First-principles data

Within RPBE + harmonic transition-state theory on rescaled r2SCAN geometries and vibrations, migration of the iodine interstitial in rhodium aluminide in Pm-3m (HI and H2 partial pressures of 1 bar each, dilute-solution approximation, compound formation neglected) (remark: not checked against measurements; the small cell strains the interstitial, raising its energy; the small cell strains the saddle, raising its energy) is found to have a log10 permeability in atoms/(m·s) at 100 °C of -147.8, a log10 permeability in atoms/(m·s) at 400 °C of -74.5 and a log10 permeability in atoms/(m·s) at 800 °C of -40.4.

Within PBEsol + harmonic transition-state theory on rescaled r2SCAN geometries and vibrations, migration of the fluorine interstitial in osmium in P6_3/mmc (along [001], where transport is fastest, 1 bar F2 atmosphere, treated as an ideal dilute solution without compound formation) (remark: not checked against measurements; reaching this path from the most stable site may cost more) is found to have a log10 permeability in atoms/(m·s) at 100 °C of -67.3, a log10 permeability in atoms/(m·s) at 400 °C of -29.2 and a log10 permeability in atoms/(m·s) at 800 °C of -11.5.

Migration of the helium interstitial in niobium trialuminide in I4/mmm (fastest in-plane direction within (001), 1 bar He, dilute limit, no compound formation) was studied in RPBE + harmonic transition-state theory on rescaled r2SCAN geometries and vibrations (remark: not checked against measurements; one hop wasn't confirmed by a DFT saddle, so a barrier may be higher), where its log10 permeability in atoms/(m·s) at 100 °C equals -47.8, its log10 permeability in atoms/(m·s) at 400 °C equals -19.2 and its log10 permeability in atoms/(m·s) at 800 °C equals -5.9.

S migration by the interstitial mechanism in TiC in Fm-3m (at rest S takes a site of C and pushes that atom out, under 1 bar each of H2S and H2, as if the solution stayed dilute and no compound formed) was studied in RPBE + harmonic transition-state theory on rescaled r2SCAN geometries and vibrations (remark: not checked against measurements; the lowest interstitial has a host atom off its site, which may take a high barrier to reach; in the undisturbed crystal it would dissolve less, bind to vacancies much more strongly and perhaps move faster; a lower path may have been missed; reaching this path from the most stable site may cost more), where its log10 permeability in atoms/(m·s) at 100 °C equals -97.7, its log10 permeability in atoms/(m·s) at 400 °C equals -45.4 and its log10 permeability in atoms/(m·s) at 800 °C equals -21.0.

F migration by the interstitial mechanism in V in Im-3m (under 1 bar each of HF and H2, as if the solution stayed dilute and no compound formed) was studied in r2SCAN+rVV10 + harmonic transition-state theory on rescaled r2SCAN geometries and vibrations (remark: not checked against measurements; run without spin, though r2SCAN would give the crystal moments), where its log10 permeability in atoms/(m·s) at 100 °C equals 5.4, its log10 permeability in atoms/(m·s) at 400 °C equals 10.8 and its log10 permeability in atoms/(m·s) at 800 °C equals 13.4.

Migration of the nitrogen interstitial in niobium(IV) carbide in Fm-3m (NH3 and H2 partial pressures of 1 bar each, dilute-solution approximation, compound formation neglected) was studied in r2SCAN + harmonic transition-state theory (remark: not checked against measurements; the defect's cell may have distorted, which slightly raises its energy; the barrier differs much at the rougher settings that chose the path), where its log10 permeability in atoms/(m·s) at 100 °C equals -48.6, its log10 permeability in atoms/(m·s) at 400 °C equals -16.3 and its log10 permeability in atoms/(m·s) at 800 °C equals -1.1.

S migration by the interstitial mechanism in TaC in Fm-3m (at rest S takes a site of C and pushes that atom out, under 1 bar each of H2S and H2, as if the solution stayed dilute and no compound formed) was studied in PBEsol + harmonic transition-state theory on rescaled r2SCAN geometries and vibrations (remark: not checked against measurements; the small cell strains the interstitial, raising its energy; the small cell strains the saddle, raising its energy), where its log10 permeability in atoms/(m·s) at 100 °C equals -114.4, its log10 permeability in atoms/(m·s) at 400 °C equals -54.7 and its log10 permeability in atoms/(m·s) at 800 °C equals -26.9.

Within RPBE + harmonic transition-state theory on rescaled r2SCAN geometries and vibrations, migration of the nitrogen interstitial in vanadium disilicide in P6_222 (fastest direction, in the (001) plane, at 1 bar N2, assuming a dilute solution and no compound formation) (remark: not checked against measurements) is found to have a log10 permeability in atoms/(m·s) at 100 °C of -19.3, a log10 permeability in atoms/(m·s) at 400 °C of -2.9 and a log10 permeability in atoms/(m·s) at 800 °C of 4.7.

Migration of the fluorine interstitial in tantalum mononitride in P-62m (fastest direction, weakly anisotropic, F kicking out N, p_F2 = 1 bar, dilute-solution limit without compound formation) was studied in r2SCAN+rVV10 + harmonic transition-state theory on rescaled r2SCAN geometries and vibrations (remark: not checked against measurements; a lower path may have been missed; beyond the dilute limit, so only a formal value), where its log10 permeability in atoms/(m·s) at 100 °C equals -27.2, its log10 permeability in atoms/(m·s) at 400 °C equals -7.0 and its log10 permeability in atoms/(m·s) at 800 °C equals 2.5.

Within r2SCAN+rVV10 + harmonic transition-state theory on rescaled r2SCAN geometries and vibrations, migration of the chlorine interstitial in Ti2CN in I4_1/amd (in its stable configuration Cl displaces C and occupies its site, along [001], where diffusion is fastest, Cl2 pressure of 1 bar, dilute limit assumed, compound formation neglected) (remark: not checked against measurements; the lowest interstitial has a host atom off its site, which may take a high barrier to reach; in the undisturbed crystal it would dissolve less, bind to vacancies much more strongly and perhaps move faster; the small cell strains the interstitial, raising its energy; the small cell strains the saddle, raising its energy; a lower path may have been missed; reaching this path from the most stable site may cost more) is found to have a log10 permeability in atoms/(m·s) at 100 °C of -129.8, a log10 permeability in atoms/(m·s) at 400 °C of -64.3 and a log10 permeability in atoms/(m·s) at 800 °C of -33.9.

Migration of the sulfur interstitial in rhodium monosilicide in Pnma (S kicks out Si and occupies its site en route, parallel to [010], the direction of fastest transport, in 1 bar S2, dilute-solution approximation, ignoring compound precipitation) was studied in RPBE + harmonic transition-state theory on rescaled r2SCAN geometries and vibrations (remark: not checked against measurements), where its log10 permeability in atoms/(m·s) at 100 °C equals -41.2, its log10 permeability in atoms/(m·s) at 400 °C equals -15.1 and its log10 permeability in atoms/(m·s) at 800 °C equals -2.9.

Migration of the phosphorus interstitial in titanium mononitride in Fm-3m (P on the N sublattice in equilibrium, displaced N ejected, ambient 1 bar of P2, dilute-limit, compound formation neglected) was studied in r2SCAN+rVV10 + harmonic transition-state theory on rescaled r2SCAN geometries and vibrations (remark: not checked against measurements; the small cell strains the interstitial, raising its energy; the small cell strains the saddle, raising its energy; a lower path may have been missed), where its log10 permeability in atoms/(m·s) at 100 °C equals -107.0, its log10 permeability in atoms/(m·s) at 400 °C equals -51.3 and its log10 permeability in atoms/(m·s) at 800 °C equals -25.4.